B at the coincidence-site interface formed by Mo(110) and wurtzite-type AlN(000-1) with N termination, preferred site, area per solute 0.84 nm², surface cell ratio 6:5, relative rotation 19.5°, residual AlN strain 1.4% / -0.6%
functional: r²SCAN
remark: an idealized interface, with no sites tried inside the AlN
nearest Mo neighbour distance from the B solute: 2.17 angstrom
QTAIM charge of the B solute: -0.89 e
V_Voronoi of the B solute: 11.9 Å3

B at the coincidence interface of Mo(110) with TiN(001), most stable site, one solute atom per 0.84 nm², matched at 12:10 surface cells, rotated by 26.2°, TiN strained by -1.9% and -4.1%
functional: r²SCAN
remark: an idealized interface, with no sites tried inside the TiN
nearest Mo neighbour distance from the B solute: 2.29 angstrom
nearest Ti neighbour distance from the B solute: 2.43 angstrom
QTAIM charge of the B solute: -1.20 e
V_Voronoi of the B solute: 11.0 Å3

B at the Σ19 (116)[1-10] symmetric tilt grain boundary in bcc Mo, lowest-energy site, one solute atom per 0.61 nm²
functional: r²SCAN
nearest Mo neighbour distance from the B solute: 2.28 angstrom
QTAIM charge of the B solute: -1.09 e
V_Voronoi of the B solute: 11.4 Å3